Simulation summary

TPSS run on ordered FeSi₀.₂₅Ge₀.₇₅ [Im3̄m] finished: formation energy from the elements = -0.18 eV atom⁻¹
r2SCAN-L run on ordered Hf₀.₂₅Zr₀.₇₅GaSb [I4mm] finished: formation energy from the elements = -0.44 eV atom⁻¹